Calculated properties

| compound | space group | case | functional | remark | result |
|---|---|---|---|---|---|
| amorphous InGaZnO4 with a low mass density of 5.24 g cm⁻³ | - | In atom (bonded to 4 O; to 5 O without the defect; 3.44 Å from the defect) at interstitial H (charge -1; as a hydroxyl; nearest metals Zn at 2.7 Å, In at 2.7 Å, Ga at 3.0 Å, Ga at 3.1 Å and In at 3.2 Å) | r2SCAN | not checked against measurements; a learned potential made the glass; metals trap two of the electrons, and in HSE06 such forms are almost never as stable as charge +1; includes a lasting rearrangement of the glass; without the cell's charged background, about 0.2 eV higher per unit of positive charge; with the core hole its sign may differ | initial-state ΔBE(In 1s) vs. the In mean in the defect-free film -0.06 eV; initial-state chemical shift of the In 1s XPS binding energy from the same atom's defect-free value 0.09 eV |
| clean AlN(10-10) slab | - | Si atom (bonded to 4 F) of intact adsorbed SiF4, adsorption density 1.08 nm⁻² | r²SCAN+rVV10 | at best metastable, as a reacted form is lower | length of the shortest silicon–fluorine bond 1.54 Å; length of the longest silicon–fluorine bond 1.59 Å; vertical position with respect to the top non-H surface atom prior to adsorption 2.6 Å |
| ferroelectric LN | - | Sn dopant on a Li site (Sn_Li), under the most favourable growth conditions for the dopant, Δμ_Sn = 0 eV and Δμ_Li = -2.35 eV relative to the elemental phases | r²SCAN with HSE06 band edges | not checked against measurements | charge-state +3 formation energy (EF at the VB maximum) -9.82 eV; charge-state +1 formation energy (EF at the VB maximum) -1.43 eV; formation energy with the Fermi level at midgap -2.28 eV |
| zinc-blende boron phosphide | No. 216 | phosphorus vacancies, [defect] = 1×10²⁰ cm⁻³, q = +1, ignoring scattering from mobile carriers | r²SCAN + T-matrix and Boltzmann transport | this method missed its lab check on dopants that give free carriers; a lower structure may have been missed; this charge state may not be the stable one | mean defect-induced phonon scattering rate at 1.5 THz 0.27 ns⁻¹; mean defect-induced phonon scattering rate at 2 THz 0.89 ns⁻¹; mean defect-induced phonon scattering rate at 3 THz 5.0 ns⁻¹; mean defect-induced phonon scattering rate at 4 THz 18 ns⁻¹; mean defect-induced phonon scattering rate at 6 THz 140 ns⁻¹; mean defect-induced phonon scattering rate at 8 THz 180 ns⁻¹ |
| H_i in a-In-Ga-Zn-O (In:Ga:Zn = 2:1:2) | - | charge state -1, H bonded to In (1.81 Å) and Zn (1.90 Å), closest O 2.53 Å away from H | r2SCAN | a learned potential made the glass; this method's wavenumbers just missed their lab check | highest harmonic vibrational frequency of H 1488 cm⁻¹; Bader charge on H -0.41 e |
| Si3N4 | - | recoiling N atom, β-Si3N4 structure, off the threefold axes, bonded to 3 Si, 182-atom cell at 0 K, kicked along [0.21 -0.78 0.57 1], 27° from pointing at a bonded neighbour, on a line that passes 0.8 Å from the Si atom 1.5 Å ahead, one trajectory after a recoil of 24.8 eV | r²SCAN molecular dynamics | - | PKA displacement magnitude Δr(t = 2.49 fs) 0.45 Å; PKA displacement magnitude Δr(t = 3.91 fs) 0.66 Å; PKA displacement magnitude Δr(t = 5.73 fs) 0.85 Å; PKA displacement magnitude Δr(t = 7.79 fs) 1.00 Å; PKA displacement magnitude Δr(t = 11.76 fs) 1.28 Å; PKA displacement magnitude Δr(t = 17.49 fs) 1.66 Å |
| bare Ge(100), with buckled dimers (p(2×2)) | - | surface Ge atom (bonded to 3 Ge, and to Cl of the adsorbate; 0.5 Å below the adsorbate-free surface's top heavy atom) beside reacted SiH2Cl2 (split into ClH2Si (on Ge) and Cl (on Ge)), coverage 0.78 per nm² | HSE06 ΔSCF on r²SCAN+rVV10 geometries | its lab check passed, but had no case like this; a 3p hole stands in for the 3d one; other products may be lower | Ge 3d5/2 core-level binding energy (CLBE, from the surface's pre-adsorption vacuum level, aligned to one measured peak) 34.35 eV; Ge 3d5/2 BE shift from the substrate signal 0.52 eV |
| hcp magnesium metal | - | (10-10) surface orientation, [-12-10] transport direction, no grain boundaries, purely diffuse surface scattering | r²SCAN + a Boltzmann size-effect model | not checked against measurements | resistivity of a 5 nm wide square wire at 295 K 20.5 μΩ cm; resistivity of a 10 nm wide square wire at 295 K 12.7 μΩ cm; resistivity of a 20 nm wide square wire at 295 K 8.64 μΩ cm |
| V_O with added H near the a-Al2O3/a-InGaZnO4 interface | - | 2.4 Å from interface 1 on the amorphous InGaZnO4 side | HISS | one site in one model; not checked against measurements | energy released on binding a free H atom, with the defect in charge state +1 both before and after 3.72 eV; binding energy of H relative to a free H atom (positive if bound), Fermi level at the CBM of amorphous InGaZnO4 3.09 eV |
| α-quartz SiO2(0001) with 9.7 geminal silanols per nm² | - | etch step (*O)SiF3 + CF2(g) → SiF3-CF2-*O (CF2 inserting into the Si-O back bond; once the site has reacted with 1 HF), 1.44 nm² cell | transition-state theory on RPBE//r²SCAN+rVV10 | r2SCAN+rVV10 missed its lab check on barriers; a higher saddle may lie on the way | log10 of the reaction rate per free site (s⁻¹) from the gas at 1 Torr and 25 °C -36.7; log10 of the reaction rate per free site (s⁻¹) from the gas at 1 Torr and 250 °C -21.2; log10 of the reaction rate per free site (s⁻¹) from the gas at 1 Torr and 600 °C -12.9 |
| gas-phase dissociative electron attachment e⁻ + BMe2(NHMe) → BMe(NHMe)⁻ + CH3 | - | - | CCSD(T)//ωB97X-D3(BJ) | not checked against measurements | thermodynamic threshold (T = 0 K) 4.19 eV |
| Ni2ZnGe | Fm-3m | r2SCAN structure | PBEsol | - | product of bulk resistivity and electron mean free path, ρ₀λ, for constant mean free path 7.18 ×10⁻¹⁶ Ω m² |